At the HSE06 level, a (110)-oriented surface of MgAlON in Pca21 (AlN termination above AlN, from the bulk band edges) shows an electron affinity χ of 2.1 eV.
At the r2SCAN level, dilute-limit Pt incorporation in V5SiC2 in I4/mcm (remark: it replaces Si; with a chemical potential of -1.33 eV for the replaced atom) shows an enthalpy of dissolution of the solute from its elemental form of 0.14 eV.